formula & space group & case & theory & remark & result \\
\hline
B11 TiAu & P4/nmm & Ca substituting for Ti, 1 in 16 & r2SCAN+SOC & - & density of electronic states g(E) within roughly 0.4 eV on either side of the Fermi level 0.651 states/eV per atom \\
tetragonal Sr₂Pt₃AgSn₄ & P4̄m2 & substitutional Ni on the Pt site (NiPt) (4-fold site), site fraction 1/12 & SOGGA11 & - & density of electronic states g(E) within roughly 0.4 eV on either side of the Fermi level 0.461 states/eV per atom \\
monoclinic LaRuSi₂ & P2₁/m & substitutional Ba on the La site (BaLa), site fraction 1/8 & mBEEF & - & density of electronic states g(E) within roughly 0.4 eV on either side of the Fermi level 0.401 states/eV per atom \\
anti-NiAs-type niobium mononitride & - & substitutional F on the N site (FN), site fraction 1/18 & DFT (PBEsol) & - & density of electronic states g(E) within roughly 0.4 eV on either side of the Fermi level 0.259 states/eV per atom \\
HfZr6In & P4/mmm & - & r2SCAN+SOC & - & density of electronic states g(E) within roughly 0.4 eV on either side of the Fermi level 1.138 states/eV per atom \\
triclinic Ni₃Sn₄ & P1̄ & - & hybrid DFT (HSE06) & - & density of electronic states g(E) within roughly 0.4 eV on either side of the Fermi level 0.324 states/eV per atom \\
rhombohedral Au₃Al₂ & R3̄m & neutral interstitial Au (Auᵢ), calculated in a cell of 35 atoms & hybrid DFT (HSE06) & - & density of electronic states g(E) within roughly 0.4 eV on either side of the Fermi level 0.270 states/eV per atom \\
tetragonal WNi₁₂Zn₃ & P4/mmm & - & HSEsol & - & density of electronic states g(E) within roughly 0.4 eV on either side of the Fermi level 0.290 states/eV per atom; spin polarisation in the vicinity of the Fermi level -28.12 %; maximum site-projected spin moment 0.625 μ_B \\
tetragonal Y₃TaPt₁₂ & P4/mmm & neutral Pt antisite on the Y site (PtY) (site 2 of 2), calculated in a cell of 32 atoms & r2SCAN+SOC & - & density of electronic states g(E) within roughly 0.4 eV on either side of the Fermi level 0.607 states/eV per atom \\
monoclinic Au₄In₅Sn₃ & Cm & substitutional Al on the In site (AlIn) (site 3 of 5), site fraction 1/15 & DFT (r2SCAN) & - & density of electronic states g(E) within roughly 0.4 eV on either side of the Fermi level 0.321 states/eV per atom \\
hexagonal VCrIr₆ & P6̄m2 & substitutional Co on the Ir site (Co_{Ir}) (site 2 of 2), site fraction 1/18 & DFT (r2SCAN) & - & density of electronic states g(E) within roughly 0.4 eV on either side of the Fermi level 0.648 states/eV per atom \\
monoclinic Hf₂ZrV₂Se₁₀ & C2/m & substitutional P on the Se site (P_{Se}) (next to 2 Hf and 1 V), 5% P doping & rVV10 & doubtful: the cells may differ in a second way, such as a distortion that only some of them made, so their differences needn't come from the stated change & density of electronic states g(E) within roughly 0.4 eV on either side of the Fermi level 0.401 states/eV per atom; spin polarisation in the vicinity of the Fermi level 55.08 %; total magnetic moment per cell 3.28 μ_B \\